Calculations on K4GaTaCl12 (space group R-3m) with HSE06@PBE yield a calculated smallest valence-to-conduction band gap at the same k-point of 2.983 eV.